DFT results

| Formula | Space group | Theory | Result |
|---|---|---|---|
| CoSn-type FeSn | - | DFT (r2SCAN) | mean Bader charge on iron atoms 0.02 e; mean Bader charge on tin atoms -0.02 e |
| Ba4AsP2 | I-42d | r²SCAN+rVV10 | mean Bader charge on barium atoms 1.28 e; mean Bader charge on arsenic atoms -1.66 e; mean Bader charge on phosphorus atoms -1.72 e |
| triclinic C<sub>14</sub>H<sub>16</sub>CuF<sub>6</sub>N<sub>8</sub>O<sub>6</sub>S<sub>2</sub> | P-1 | r²SCAN+rVV10 | mean Bader charge on fluorine atoms -0.68 e |
| cubic Pd<sub>3</sub>Pb intermetallic | Pm-3m | DFT (r2SCAN) | mean Bader charge on palladium atoms -0.22 e; mean Bader charge on lead atoms 0.66 e |
| monoclinic LiPoO<sub>2</sub>Br | P2<sub>1</sub>/m | DFT (r2SCAN) | mean Bader charge on lithium atoms 0.91 e; mean Bader charge on polonium atoms 2.29 e; mean Bader charge on oxygen atoms -1.26 e; mean Bader charge on bromine atoms -0.68 e |
| CuP2 | C2/c | DFT (r2SCAN) | mean Bader charge on copper atoms 0.35 e; mean Bader charge on phosphorus atoms -0.18 e |
| hexagonal YRh<sub>3</sub>Ge<sub>2</sub> (yttrium rhodium germanide) | P6/mmm | DFT (r2SCAN) | mean Bader charge on yttrium atoms 1.84 e; mean Bader charge on rhodium atoms -0.71 e; mean Bader charge on germanium atoms 0.15 e |
| TiCoRhAl | F-43m | DFT (r2SCAN) | mean Bader charge on titanium atoms 1.46 e; mean Bader charge on cobalt atoms -0.93 e; mean Bader charge on rhodium atoms -2.27 e; mean Bader charge on aluminum atoms 1.74 e |
| triclinic C<sub>24</sub>H<sub>44</sub>N<sub>2</sub>O<sub>4</sub> | P-1 | r²SCAN+rVV10 | mean Bader charge on carbon atoms 0.25 e; mean Bader charge on hydrogen atoms 0.04 e; mean Bader charge on oxygen atoms -1.25 e; mean Bader charge on nitrogen atoms -1.31 e |
| wurtzite HgSe | - | r²SCAN+rVV10 | mean Bader charge on mercury atoms 0.44 e; mean Bader charge on selenium atoms -0.44 e |
| orthorhombic YNi<sub>4</sub>Rh intermetallic | Cmmm | DFT (r2SCAN) | mean Bader charge on yttrium atoms 1.77 e; mean Bader charge on nickel atoms -0.26 e; mean Bader charge on rhodium atoms -0.75 e |
| hexagonal Sc<sub>5</sub>Sb (scandium antimonide) | P-62m | DFT (r2SCAN) | mean Bader charge on scandium atoms 0.46 e; mean Bader charge on antimony atoms -2.28 e |